First-principles data

According to PBEsol, Sr2Sb2O4BrCl (Pm) has a heat of formation of -2.13 eV per atom.
According to rev-vdW-DF2, a sheet of Bi4Sb2SeTe8 (Cm) (1 layer) has a heat of formation of -0.14 eV per atom.
At the HSE06 level, a two-dimensional crystal of monoclinic ReOF2 (C2/m) (1 layer thick) (remark: doubtful: it includes the strain energy of another functional's geometry) shows a heat of formation of -1.79 eV per atom.
At the r2SCAN level, SnPbSi8Ge8C2 (P1) shows a heat of formation of 0.24 eV per atom.
According to HSE06, tetragonal Nb4CrN5 (I4/m) (remark: doubtful: it includes the strain energy of another functional's geometry) has a heat of formation of -1.00 eV per atom.
According to GAM, monoclinic MgY2Zn4 (C2/m) has a heat of formation of -0.18 eV per atom.
At the SevenNet-l3i5+D3(BJ) (machine-learned potential) level, orthorhombic Cd4OSe3 (Pmn21) shows a heat of formation of -0.65 eV per atom.
At the PBEsol level, HfTa2MoC4 (C2/m) shows a heat of formation of -0.59 eV per atom.